First-principles data

[HSE] 4H-SiC in P63mc, interstitial H next to interstitial N, 4H polytype, charge +1, spin 1/2, about Cs symmetry, nucleus: C with 4 Si at 1.84 to 1.91 Å, 2.7 Å from the atom with the most spin, mean of 2 alike: isotropic ¹³C hyperfine coupling constant = 15.1 MHz, ¹³C anisotropic hyperfine parameter b (A∥ = a + 2b) = 3.23 MHz, integrated spin magnetization in the atom's Voronoi volume = 0.028 electrons, site-projected net spin of s character (PAW sphere) = 0.003 electrons, p-orbital spin population in the atom's PAW sphere = 0.015 electrons
[r2SCAN on HSE06 geometries] diamond (carbon), Cu substitutional, charge -1, spin 1, about C2v symmetry, nucleus: C with 4 C at 1.53 to 1.55 Å, 3.86 Å from the atom with the most spin, mean of 4 alike (remark: in a test radical the isotropic part was over 25% off the all-electron value): isotropic ¹³C hyperfine coupling constant = 9.40 MHz, ¹³C anisotropic hyperfine parameter b (A∥ = a + 2b) = 1.21 MHz
[HSE] silicon (Si), H-C pair (Hᵢ–C(Si)), charge 0, spin 1/2, about C3v symmetry, nucleus: C with 1 H at 1.12 Å and 3 Si at 1.97 Å, part of the defect, 3.26 Å from the atom with the most spin: isotropic ¹³C hyperfine coupling constant = 83.4 MHz, ¹³C anisotropic hyperfine parameter b (A∥ = a + 2b) = 6.68 MHz, integrated spin magnetization in the atom's Voronoi volume = 0.063 electrons, site-projected net spin of s character (PAW sphere) = 0.012 electrons, p-orbital spin population in the atom's PAW sphere = 0.037 electrons
[DD-PBE0 on HSE06 geometries] hexagonal La2O3 in P-3m1, C on O's site, charge -1, spin 1/2, on the O site with 6 La at a mean 2.73 Å, about D3d symmetry, nucleus: C with 6 La at 2.73 to 2.74 Å, part of the defect and with the most spin: isotropic ¹³C hyperfine coupling constant = 16.0 MHz, ¹³C anisotropic hyperfine parameter b (A∥ = a + 2b) = 55.4 MHz, integrated spin magnetization in the atom's Voronoi volume = 0.795 electrons
[PBEsol on HSE06 geometries] monoclinic hafnium oxide, F-C pair (Fᵢ–C(O)), charge 0, spin 1/2, on the O site with 3 Hf at a mean 2.08 Å, about C1 symmetry, nucleus: C with 1 O at 1.44 Å and 3 Hf at 2.21 to 2.53 Å, part of the defect and with the most spin (remark: a lower, rearranged state exists): isotropic ¹³C hyperfine coupling constant = 51.3 MHz, ¹³C anisotropic hyperfine parameter b (A∥ = a + 2b) = 57.1 MHz, integrated spin magnetization in the atom's Voronoi volume = 0.621 electrons
[DD-PBE0 on HSE06 geometries] alpha-Al2O3 in R-3c, C on Al's site, charge +3, spin 1, about C1 symmetry, nucleus: C with 3 O at 1.29 to 1.30 Å, part of the defect, 2.84 Å from the atom with the most spin: isotropic ¹³C hyperfine coupling constant = -0.09 MHz, ¹³C anisotropic hyperfine parameter b (A∥ = a + 2b) = 0.57 MHz, integrated spin magnetization in the atom's Voronoi volume = 0.001 electrons
[PBEsol on HSE06 geometries] alpha-quartz silica, O-C pair (Oᵢ–C(Si)), charge -1, spin 1/2, about C1 symmetry, nucleus: C with 4 O at 1.32 to 1.42 Å, part of the defect, 2.77 Å from the atom with the most spin (remark: this charge is never the stable one): isotropic ¹³C hyperfine coupling constant = -5.53 MHz, ¹³C anisotropic hyperfine parameter b (A∥ = a + 2b) = 1.27 MHz, integrated spin magnetization in the atom's Voronoi volume = -0.001 electrons
[DD-PBE0 on HSE06 geometries] aluminum nitride (AlN), vacancy-C pair (v(N)–C(N)), charge -1, spin 1/2, about Cs symmetry, nucleus: C with 4 Al at 1.90 to 1.92 Å, part of the defect, 3.54 Å from the atom with the most spin: isotropic ¹³C hyperfine coupling constant = -3.79 MHz, ¹³C anisotropic hyperfine parameter b (A∥ = a + 2b) = 0.10 MHz, integrated spin magnetization in the atom's Voronoi volume = -0.004 electrons